DFT results

formula & symmetry & theory & remark & bulk elastic modulus [GPa] \\
\hline
AlCuNi$_{2}$ & P4/mmm, #123 & r²SCAN & - & 187 \\
ordered BaGa$_{2}$Te$_{0.5}$Se$_{3.5}$ & Pm, #6 & GGA-PBEsol & - & 29 \\
GaRb$_{2}$CsF$_{6}$ & P$\bar{1}$, #2 & r²SCAN & - & 33 \\
Ga$_{2}$Cd$_{2}$CaN$_{4}$ & Cm, #8 & PET-OMat-S (machine-learned potential) & - & 106 \\
Al$_{2}$PdCuTa$_{2}$ & C2/m, #12 & SevenNet-0 (machine-learned potential) & - & 161 \\
K$_{3}$FrBr$_{4}$ & Cmmm, #65 & GGA-PBEsol & - & 14 \\
Ti3Si5C8 & P3m1 & GGA-PBEsol & - & 197 \\
Sc$_{2}$Se$_{3}$ (scandium sesquiselenide) & R$\bar{3}$c, #167 & DFT-LDA & - & 77 \\
Mo$_{2}$W$_{2}$Ta & I4/mmm, #139 & MACE-MPA-0 (machine-learned potential) & - & 330 \\
Al$_{3}$NPAs & Imm2, #44 & PET-OMAD-S (machine-learned potential) & - & 100 \\
AuCaAs & P$\bar{6}$m2, #187 & GGA-PBEsol & - & 68 \\
ordered Mg$_{0.5}$Cd$_{0.25}$Zn$_{0.25}$S & I$\bar{4}$2m, #121 & GGA-PBEsol & - & 63 \\
ZnMoO$_{4}$ (zinc molybdenum oxide) & C2/c, #15 & PET-OMat-S (machine-learned potential) & doubtful: the cell is unstable against strain in DFT & 73 \\
Na2InSbI3Br3 & P1 & GGA-PBEsol & - & 14 \\
delafossite silver aluminium oxide & R$\bar{3}$m, #166 & PET-OMAD-S (machine-learned potential) & - & 165 \\
BeRbK$_{3}$P$_{2}$ & R3m, #160 & PET-OMat-S (machine-learned potential) & - & 16 \\